First-principles data

Within r²SCAN, Ag3Mg2RuO6 (C2/m) is found to have an antiferromagnetic transition temperature of 21 K, a mean-field critical temperature of 37 K, a ΘCW of -59 K, a bandwidth of spin-wave excitations of 7.8 meV, a maximum magnon velocity v_max of 6.4 km s⁻¹ and a lowest magnon velocity of 1.2 km s⁻¹. MgAgGa (P-6m2) was studied in r²SCAN, where its (ρλ)_max (worst transport axis) equals 12.7 ×10⁻¹⁶ Ω m². Within r²SCAN+rVV10, CsMnUTe3 (Cmcm) is found to have a Mn–Te nearest-neighbor distance of 2.70 angstrom, a U–Te nearest-neighbor distance of 3.13 angstrom and a Cs–Te nearest-neighbor distance of 3.80 angstrom. Cs2RbOsO4 (C2) was studied in r²SCAN, where its atomic volume equals 22.3 Å³ per atom.